First-principles data

MgO (space group Fm-3m), Ni_Mg, charge +1, spin 1/2, about D4h symmetry, nucleus: Mg with 6 O at 2.08 to 2.11 Å, 4.23 Å from the atom with the most spin, mean of 2 alike; DD-PBE0 on HSE06 geometries (remark: the isotropic part lacks core polarization); isotropic ²⁵Mg hyperfine coupling a -1.75 MHz; axial ²⁵Mg hyperfine coupling b (A∥ = a + 2b) -0.30 MHz
one Pd atom filling a single Pt vacancy 4.0 Å beneath the Si-terminated (011) facet of PtSi, axes b < a < c; rev-vdW-DF2 (remark: this method missed its lab check on pure metals); substitution energy (Pd taken from solid Pd, Pt returned to solid Pt) 0.15 eV
Cl on O's site in amorphous In-Zn oxide (In:Zn = 5:1), at an O site originally bonded to Zn at 1.90 Å, In at 2.09 Å, In at 2.22 Å; HSE06 (relaxed in HSE06) (remark: a learned potential made the glass; not checked against measurements; one site in one model); Fermi level, counted upwards from the conduction band minimum, at which the ion takes two electrons and parts into a neutral O vacancy and a distant ion (charge +1) 1.91 eV
rearranged form of bare monoclinic HfO2(001), recoil ejection of Hf from the surface, kick 50° from the outward normal at a random open azimuth to the Hf atom, which has 5 Hf-O bonds to the surface and lies 0.92 Å below the highest atom, 1.06 nm² cell at 0 K; PBEsol on r2SCAN geometries (remark: not checked against measurements); frozen-atom removal energy (to take neutral Hf far away with every atom frozen) 23.49 eV
low-density non-crystalline InGaZnO4 (mass density 4.75 g/cm³), O atom (bonded to 1 In, 1 Ga and 1 Zn; 3.77 Å from the defect) at an O vacancy holding two H (charge 0; as two H on metals; the missing O was bonded to 1 In and 3 Zn; nearest metals Zn at 1.8 Å, In at 1.9 Å, Zn at 2.0 Å, Zn at 3.2 Å and Zn at 3.2 Å); DFT-r2SCAN (remark: not checked against measurements; a learned potential made the glass; includes a lasting rearrangement of the glass; with the core hole its sign may differ); initial-state O 1s binding-energy shift (relative to its element's mean in the defect-free film) 0.34 eV; initial-state O 1s binding-energy shift (relative to the same atom without the defect) -0.14 eV
β-Si3N4(0001) with surface densities of 6.0 nm⁻² for NH2 and 6.0 nm⁻² for NH, band of the scissor of NH2 bonded to Hf (mixed with the scissor of NH2 bonded to Si; one mode per cell) at the reacting site before the step N-Hf(NH2)(NMe2)2* + NH3 → N-Hf(NH2)2(NMe2)* + HNMe2 (earlier: Hf(NMe2)4 binds at N-H and loses NMe2 as HNMe2, then NH3 replaces the grafted group's NMe2 with NH2, releasing HNMe2), 1.5 nm² cell; r2SCAN+rVV10 (remark: such values missed their lab check in r2SCAN+rVV10); harmonic wavenumber 1549 cm-1; harmonic wavenumber with D in place of H 1155 cm-1
bare Cu2O(111), etch step *Cu + *OH + HCl(g) → *Cu-Cl + H2O(g) (HCl turning OH into H2O; once the site has reacted with 1 HCl), 1.24 nm² cell; r2SCAN+rVV10 (remark: not checked against measurements; other bonds change too; the surface is metastable, as it has a lower form); adsorption energy before reaction (negative if bound) -0.47 eV; reaction energy (from the separated reactants to the separated products) -1.06 eV; reaction energy (from the separated reactants to the separated products, at the best site found) -1.06 eV; reaction energy (from the separated reactants to the adsorbed products, before desorption) -1.43 eV; desorption energy of the gaseous product 0.37 eV
amorphous In-Ga oxide (In:Ga = 1:2), O atom (bonded to 2 In and 1 Ga at 1.85 to 2.16 Å), defect-free, quenched sample 5; LAK on r2SCAN geometries (remark: such values missed their lab check; a learned potential made the glass); quadrupole coupling C_Q of ¹⁷O 5.62 MHz